DFT results

When Mg3K2Cs2F10 in I4/mmm is calculated with HSE06, the calculated band gap is 8.83 eV.